Task: estimate the r²SCAN result for a Sn-for-W substitution (Sn_W) (site 2 of 3) in W3TaN4 (space group Pmm2) (1 out of 12).
Answer: lattice constant a 2.880 Å, lattice constant b 2.938 Å, lattice constant c 10.06 Å, mean distance from the doped site to its 6 nearest neighbours 2.404 Å and change in volume per atom 3.114 %

Q: What does r²SCAN give for ordered Cd0.5Hg0.5S0.5Se0.5 (space group Cm)?
A: The lattice constant a is 27.95 Å, the lattice constant b is 4.267 Å and the lattice constant c is 7.380 Å.